First-principles data

crystal  symmetry  system  method  remark  result
AcBO₃  P2₁/m, #11  temperature: 300  Boltzmann equation in r²SCAN  -  mean lattice thermal conductivity in r2SCAN at 300 K 3.37 W/(m K)
CaCd2As2  P-3m1  -  r2SCAN  -  electronic permittivity 11.63; lowest optical vibration at Γ 65 cm⁻¹; highest vibration at Γ, with the longitudinal shift 218 cm⁻¹; mean frequency of the polar vibrations 149 cm⁻¹
BaK₄P₂Se  I4/mcm, #140  -  r²SCAN+rVV10  or more  hole mass in the heaviest direction 50 mₑ
WC-type HfS  -  -  r2SCAN  -  volume 17 Å³/atom